Simulation summary

- dried amorphous SiO2, with strained, exposed Si and 1.4 free OH per nm², O atom (bonded to C and Al, and to Si of the surface) of intact adsorbed AlMe2(OiPr), coverage 0.69 per nm²: PBEsol ΔSCF on r2SCAN+rVV10 geometries (remark: its lab check passed, but had no case like this; one small patch, and a learned potential made the glass; the surface is metastable, as it has a lower form; at best metastable, as a reacted form is lower) EB(O 1s) (adsorbate-free surface E_vac = 0, calibrated to one experimental line) 538.89 eV, O 1s CLS relative to the substrate component 0.71 eV
- H solute at the Σ5 (310)[001] STGB in bcc Mo, interstitial site, solute coverage 1.27 atoms/nm²: r2SCAN meta-GGA minimum H-Mo distance 2.00 angstrom, QTAIM (Bader) atomic charge of the H solute -0.45 e, normal expansion relative to the clean grain boundary 0.01 angstrom
- 3C-carborundum (F-43m), substitutional titanium impurity at the carbon site: r2SCAN with HSE06 band edges (remark: a lower state may be missing; this method missed its lab check) minimum stable charge state 0.00 e
- complex of AlCl3 with atomic hydrogen that precedes the gas-phase abstraction yielding AlCl2 and HCl, 2S+1 = 2: PW6B95-D3(BJ)//ωB97X-D3(BJ) (remark: not checked against measurements) enthalpy relative to the separated reactants at 298 K -15.0 kJ mol⁻¹
- a-In–Ga–Zn–O with cation ratio In:Ga:Zn = 1:3:6, O atom (bonded to 1 Ga and 3 Zn; 3.81 Å from the defect) at an O vacancy (charge +2; the missing O was bonded to 1 Ga and 3 Zn; nearest metals Zn at 2.1 Å, Ga at 2.3 Å, Zn at 2.5 Å, Zn at 2.6 Å and Zn at 3.1 Å): r2SCAN meta-GGA (remark: such values missed their lab check; a learned potential made the glass; includes a lasting rearrangement of the glass) oxygen-17 quadrupolar coupling C_Q 2.58 MHz, electric field gradient asymmetry parameter 0.80
- gaseous GaCl2(OSiH3)⁺, doublet, cation of: dichloro(siloxo)gallium: ωB97X-D3(BJ) highest Hirshfeld spin population among the chlorine atoms 0.36, Hirshfeld spin population on the siloxo ligand 0.62
- the aqueous conversion of [In(CH5N)(H2O)5]³⁺ (octahedral, singlet, ligand bound by 1 amine N) to [In(CH5N)(H2O)6]³⁺ (pentagonal bipyramidal, singlet, ligand bound by 1 amine N), balanced by liquid water; ligand, in any protonation state: methylamine: ωB97M-V/SMD//B3LYP-D4 with no outer waters (remark: not checked against measurements) ΔG° at 25 °C 11.6 kJ mol⁻¹
- a regular Al-O bond near the interface of Al2O3 on Al0.25Ga0.75N(0001), 1.6 Å into the amorphous Al2O3 from interface 1, the Ga face, (0001), of Al0.25Ga0.75N against Al2O3, total charge 0, reaction: Al-O + H2 → Al-H + H-O: HISS (remark: one path at one site in one model; not checked against measurements) IS energy referenced to the separated reactants, neutral site and gas-phase H2 1.78 eV, apparent activation energy relative to the separated neutral site and gas-phase H2 2.11 eV, FS energy referenced to the separated reactants, neutral site and gas-phase H2 2.05 eV
- H in an interstitial site at the (011) twin boundary of MnP-structured NiSi, solute in its most stable interstitial site, area per solute 0.66 nm²: r2SCAN meta-GGA (remark: not checked against measurements) segregation energy relative to an interstitial site in bulk NiSi (negative = favourable) -0.12 eV
- a-InGaZnO4, Ga atom (neighbours O at 1.80, 1.86 and 1.87 Å; H at 1.60 Å; nearest metal In at 2.95 Å; 1.6 Å from the defect) at interstitial H (charge -1; as H on metal; nearest metals Ga at 1.6 Å, Zn at 1.8 Å, Zn at 2.9 Å, Zn at 3.2 Å and Zn at 3.3 Å): HSE06 ΔSCF on r2SCAN geometries (remark: not checked against measurements; a learned potential made the glass; the structure isn't a minimum in HSE06; usually not the lowest form at this charge; without the cell's charged background, about 0.2 eV higher per unit of positive charge) ΔBE(Ga 2p) relative to the Ga mean in the defect-free film -0.03 eV
- Nb2B3 (Cmcm): RPBE + Boltzmann transport (remark: the same calculation in r2SCAN missed its lab check) a-axis phonon-limited resistivity at 295 K 12.4 μΩ·cm, ρph along the b axis at 295 K 16.7 μΩ·cm, ρph along the c axis at 295 K 9.06 μΩ·cm, direction-averaged phonon-limited resistivity at 295 K 12.0 μΩ·cm
- a-In-Ga-O (cation ratio In:Ga = 1:5), Ga atom (bonded to 4 O; 3.81 Å from the defect) at interstitial H (charge -1; as a hydroxyl; nearest metals Ga at 2.6 Å, Ga at 2.6 Å, In at 2.8 Å, Ga at 3.1 Å and Ga at 3.1 Å): r2SCAN meta-GGA (remark: such values missed their lab check; a learned potential made the glass; metals trap two of the electrons, and in HSE06 such forms are almost never as stable as charge +1) ⁷¹Ga quadrupole coupling C_Q (eQV_zz/h) -19.9 MHz, electric field gradient asymmetry parameter 0.53